Ru$_2$YGeP (I4mm, No. 107); PET-OMat-S (machine-learned potential); lowest optical phonon at the zone centre (negative if imaginary): 117.0 cm⁻¹
NiAs-type IrSn (P63/mmc), +1% biaxial strain in the (11-20) plane; optB88-vdW; lowest optical phonon at the zone centre (negative if imaginary): 91.31 cm⁻¹
Pb$_2$Cr (P6$_4$22, No. 181); PET-OMat-S (machine-learned potential); lowest optical phonon at the zone centre (negative if imaginary): -32.33 cm⁻¹
CdHOBr (P63mc); r²SCAN; lowest optical phonon at the zone centre (negative if imaginary): 30.99 cm⁻¹; mean electronic relative permittivity: 3.784; long-wavelength refractive index (mean over directions): 1.945; birefringence (extraordinary less ordinary index): -0.076
In3AlNAs3 (Pmm2), at 2 GPa; GFN1-xTB (tight binding) (remark: doubtful: it relaxed to a cell whose proportions differ from the given one's by over 8%); lowest optical phonon at the zone centre (negative if imaginary): -40.74 cm⁻¹
CuRhTiSi$_2$ (I$\bar{4}$m2, No. 119); PET-OMat-S (machine-learned potential); lowest optical phonon at the zone centre (negative if imaginary): 116.3 cm⁻¹
ordered AlAs$_{0.2}$Sb$_{0.8}$ (I$\bar{4}$, No. 82); r²SCAN; lowest optical phonon at the zone centre (negative if imaginary): 87.75 cm⁻¹; mean lattice thermal conductivity at 300 K: 39.98 W/(m K); lattice thermal conductivity across the c axis at 300 K: 39.91 W/(m K); lattice thermal conductivity along the c axis at 300 K: 40.13 W/(m K); mean lattice thermal conductivity at 300 K with a single isotope of each element: 41.03 W/(m K)
VRu$_2$WC$_4$ (Pmm2, No. 25); SevenNet-l3i5 (machine-learned potential); lowest optical phonon at the zone centre (negative if imaginary): -53.68 cm⁻¹
Bi$_2$Se$_5$ (C2/m, No. 12); LDA; lowest optical phonon at the zone centre (negative if imaginary): -42.35 cm⁻¹
MgPb$_4$Se$_2$Te$_3$ (R3m, No. 160); r²SCAN; lowest optical phonon at the zone centre (negative if imaginary): 29.80 cm⁻¹
ZnSe (P3m1, No. 156), with the lattice vectors of ZnS; PBEsol; lowest optical phonon at the zone centre (negative if imaginary): 20.87 cm⁻¹; mean electronic relative permittivity: 7.160; long-wavelength refractive index (mean over directions): 2.676; birefringence (extraordinary less ordinary index): 0.013; vs expt.: unstrained ZnSe (cubic, F-43m): refractive index 2.6 (single crystal, at 633 nm); unstrained ZnSe (phase not stated): electronic permittivity 5.9 (optical dielectric constant)
InGa4Sb5 (R3m), at 6 GPa; r²SCAN; lowest optical phonon at the zone centre (negative if imaginary): 25.11 cm⁻¹
Ga$_6$AuLa (P4/mmm, No. 123), biaxial ε$_∥$ = -1%, (100) plane; HSE06; lowest optical phonon at the zone centre (negative if imaginary): 43.96 cm⁻¹
GaZnYMg (F$\bar{4}$3m, No. 216); BEEF-vdW; lowest optical phonon at the zone centre (negative if imaginary): 125.4 cm⁻¹
ZnCd$_2$SeTe$_2$ (I$\bar{4}$m2, No. 119); LDA; lowest optical phonon at the zone centre (negative if imaginary): 40.05 cm⁻¹
MgTiRuIr (F-43m); PBEsol; lowest optical phonon at the zone centre (negative if imaginary): 161.0 cm⁻¹